Simulation summary

wurtzite AlN with Si replacing Al at the 180° domain wall on (21$\bar{3}$0), IDB* with kinks every 2½ cells, wall stepping by motion of these kinks, -2% biaxial strain perpendicular to the polar axis, charge state +1, one defect per 81 Å² of wall area by r²SCAN+rVV10 (remark: not checked against measurements; uncorrected for its images' field, which can attract the wall) -> barrier for the wall to step through the defect (easier direction) 1.830 eV, barrier for the wall to step through the defect (harder direction) 1.830 eV, highest overall climb for the wall to pass the defect (easier direction) 1.830 eV, highest overall climb for the wall to pass the defect (harder direction) 1.864 eV
clean β-Ga$_{2}$O$_{3}$(010) surface, ligand transfer O* + COCl2 → O-COCl* + Cl*, which hands Cl to a top Ga atom (originally bonded to 3 O), surface unit cell of 1.37 nm² by HSE06-D3(BJ)//r²SCAN+rVV10 (remark: not checked against measurements; the surface is metastable, as it has a lower form) -> activation barrier (from the adsorbed state) 0.33 eV, transition-state energy (relative to the separated reactants) -0.60 eV, reverse barrier 2.45 eV, overall barrier (largest rise from any state to a later one) 0.33 eV
m-HfO$_{2}$, F–F defect pair (F$_{\mathrm{i}}$–F$_{\mathrm{i}}$), charge -2, atom: F with 3 Hf at 2.14 to 2.47 Å and 6 O at 2.25 to 2.60 Å, part of the defect by r2SCAN -> Bader charge of F (ground state) -0.80 e
gas-phase reaction MnI3 → MnI2 + I by a collision-limit estimate on ωB97M(2)//PBE0-D3(BJ) (remark: not checked against measurements) -> log10 of an upper bound on the high-pressure rate constant in s⁻¹ (200 °C) 7.0, log10 of an upper bound on the high-pressure rate constant in s⁻¹ (300 °C) 8.4, log10 of an upper bound on the high-pressure rate constant in s⁻¹ (400 °C) 9.4
gas-phase reaction ZnMe2(NH2Me) → ZnMe2 + MeNH2 by PBE0-D3(BJ) (remark: not checked against measurements) -> bond dissociation enthalpy at 298 K 32.9 kJ/mol, reaction entropy at 298 K and 1 bar 130 J/(mol K)
tetragonal (P42/nmc) ZrO2 with Ce on 3.12% of the cation sites, stress-free, one quasi-random Zr31CeO64 cell by r²SCAN+rVV10 -> shortest edge of the pseudocubic cell 5.093 Å, middle edge of the pseudocubic cell 5.093 Å, longest edge of the pseudocubic cell 5.209 Å
diamond-cubic Ge (space group Fd-3m), vacancy of Ge next to interstitial O, at the measured lattice, charge -1, spin 1/2, about Cs symmetry, nucleus: O with 2 Ge at 1.84 Å, part of the defect, 2.89 Å from the atom with the most spin by DD-PBE0 on HSE06 geometries (remark: probably depends on the cell's size; sensitive to the k-mesh; rough, as it's sensitive to the k-mesh) -> isotropic ¹⁷O hyperfine coupling a -8.91 MHz, axial ¹⁷O hyperfine coupling b (A∥ = a + 2b) -2.75 MHz
CH$_{2}$CC adsorbed on the Mo(111) surface by r²SCAN+rVV10//rev-vdW-DF2 (remark: the same calculation in rev-vdW-DF2 missed its lab check) -> formation energy (against CH4(g) and H2(g)) 2.35 eV
the gas-phase ligand exchange MoO2I2 + SiH2Cl2 → MoH(O)2I + SiHCl2I by ωB97X-D3(BJ) -> Mo-H distance (new bond in the first product) 1.70 Å, Mo-H Mayer bond order (new bond in the first product) 0.93, Hirshfeld charge on the Mo in the first product 0.79 e, Si-I distance (new bond in the second product) 2.40 Å, Si-I Mayer bond order (new bond in the second product) 1.21, Hirshfeld charge on the Si in the second product 0.30 e
LuNiGe$_{3}$ (space group Cmmm, no. 65), geometry optimized at the r²SCAN level, axis convention c < a < b by LAK -> ballistic conductance per area (across the (111) plane) 0.405 ×10¹⁵ S/m²
amorphous In-Ga-Zn-O (In:Ga:Zn = 3:1:1), In atom (neighbours O at 2.04, 2.06, 2.11 and 2.18 Å; nearest metal Ga at 3.06 Å; 2.29 Å from the defect) at an O vacancy (charge +1; the missing O was bonded to 2 In, 1 Ga and 1 Zn; nearest metals Ga at 1.6 Å, In at 2.2 Å, In at 2.3 Å, Zn at 2.6 Å and Ga at 3.2 Å) by LAK on r²SCAN geometries (remark: not checked against measurements; a learned potential made the glass; the structure isn't a minimum in HSE06; it may ionize in a larger cell; the isotropic part lacks core polarization; this form is never the stable one in HSE06) -> isotropic ¹¹⁵In hyperfine coupling 171 MHz, principal ¹¹⁵In hyperfine value (smallest in size) 163 MHz, principal ¹¹⁵In hyperfine value (middle in size) 165 MHz, principal ¹¹⁵In hyperfine value (largest in size) 183 MHz
amorphous In-Ga-Zn-O (In:Ga:Zn = 3:1:2), O atom (bonded to 1 In and 2 Ga at 1.85 to 2.22 Å), pristine, quenched model 1 by r2SCAN (remark: such values missed their lab check; a learned potential made the glass) -> quadrupole coupling C_Q of ¹⁷O 6.12 MHz, field-gradient asymmetry η 0.54
Si–N bond-breaking reaction between H$_{2}$SO$_{4}$ and SiF$_{3}$-NHSiH$_{3}$ (silicon nitride in the cluster approximation) under aqueous conditions, reactants plus 3 explicit H2O, preformed etchant complex conc. 1 M, associative mechanism by B3LYP-D4/C-PCM (remark: this method missed its lab check; rough, as its top isn't a saddle; ωB97M-V's Si-N barriers are far below those from measured etch rates) -> Gibbs energy rise at 25 °C (between the two points that set ωB97M-V's barrier) 39.0 kJ/mol
HfZrO$_{4}$ (space group Cmmm, no. 65), P interstitial defect, atoms exchanged with reservoirs of the pure elements by r²SCAN with HSE06 band edges (remark: a lower state may be missing; not checked against measurements) -> formation energy with Fermi level in mid gap 1.39 eV, most stable charge with Fermi level in mid gap 3 e
otherwise clean GaN(10$\bar{1}$0) surface, reaction CH3* + H* → CH4(g) (recombinative desorption) at two bonded surface atoms (Sc-CH3 and N-H), surface cell area 1.32 nm² by r²SCAN+rVV10 -> Bader charge of the reacting Sc atom at the transition state 1.91 e, Bader charge of the reacting N atom at the transition state -1.60 e, Bader charge of the reacting H atom at the transition state 0.34 e, Bader charge of the reacting C atom at the transition state -0.45 e
an O vacancy holding one H in amorphous In-Ga-Zn oxide (In:Ga:Zn = 2:3:1), mean over sites, Fermi level at the conduction band minimum, against ½O2 and ½H2 by r2SCAN (remark: a learned potential made the glass; not checked against measurements; some of its traps are shallow in r2SCAN, and may ionise in a larger cell) -> formation energy (charge -1) 4.82 eV
ZnO (space group P63mc) doped with 2.6×10²¹ cm⁻³ I (6.25% of the O sublattice), periodically repeated neutral dopants, lattice constants fixed at the undoped r2SCAN values, no SOC by TASK on r²SCAN geometries (remark: the same calculation in HSE06 missed its lab check) -> optical effective mass along c (undoped host with as many electrons in rigid bands) 0.545 m_e, optical effective mass perpendicular to c (undoped host with as many electrons in rigid bands) 0.567 m_e
dissociative electron attachment to gas-phase GeCl$_{3}$(OAc) forming OAc⁻ and GeCl$_{3}$ by PBE0-D3(BJ)//ωB97X-D3(BJ) (remark: not checked against measurements) -> thermochemical threshold energy at 0 K 0.48 eV
amorphous InGaZnO4, Ga atom (bonded to 4 O; 2.46 Å from the defect) at interstitial H (charge -1; as a hydroxyl; nearest metals Ga at 2.5 Å, Ga at 2.7 Å, In at 2.8 Å, Ga at 3.2 Å and Zn at 3.2 Å) by r2SCAN (remark: not checked against measurements; a learned potential made the glass; it may ionize in a larger cell; metals trap two of the electrons, and in HSE06 such forms are almost never as stable as charge +1; includes a lasting rearrangement of the glass; without the cell's charged background, about 0.2 eV higher per unit of positive charge; with the core hole its sign may differ) -> initial-state Ga 1s binding-energy shift (relative to its element's mean in the defect-free film) 0.16 eV, initial-state Ga 1s binding-energy shift (relative to the same atom without the defect) 0.18 eV
MoBr* → Mo* + Br* on Si-terminated Mo$_{3}$Si(110) by rev-vdW-DF2 (remark: this method puts whole depositions too far uphill) -> reaction energy (each species adsorbed separately) 0.85 eV
N-substituted o-Hf$_{0.5}$Zr$_{0.5}$O$_{2}$ (Pca2₁, polar) with N on 3.12% of anion sites and compensating vacancies on 1.56% of O sites, (001) epitaxial film, 0% biaxial strain, alloy modeled by one Hf$_{16}$Zr$_{16}$O$_{61}$N$_{2}$ SQS by HSE06 on r²SCAN+rVV10 geometries (remark: not checked against measurements) -> calculated band gap (counting any defect levels) 4.65 eV
Ru(CH3C(O)CHC(CH2)O)(acac)2 adsorbed on Ru(0001), acac: acetylacetonate by rev-vdW-DF2 (remark: close to its periodic image, so may depend on the cell's size) -> longest Ru-O bond length within the adsorbate 2.12 Å, C-H bond length within the adsorbate 1.17 Å
the gas-phase dissociation Sn(nBu)Cl3 → Sn(nBu)Cl2 + Cl by PBE0-D3(BJ)//ωB97X-D3(BJ) (remark: not checked against measurements) -> bond dissociation energy at 0 K 3.72 eV
a-Al$_{2}$O$_{3}$ with a surface OH coverage of 7.2 per nm², full inhibitor layer of phenol (bound by phenol + OH* → C6H5O* + H2O), supercell area 1.11 nm², surface density 3.6 molecules per nm² by r²SCAN+rVV10 (remark: one patch of a glass that a learned potential made; the slab has a lower form) -> mean length of the O-Al bonds to the surface 1.83 Å, mean Bader charge of a molecule's largest adsorbed fragment -0.85 e, change in the cell's dipole moment from the uninhibited surface (positive if its positive end points outward) -0.23 e Å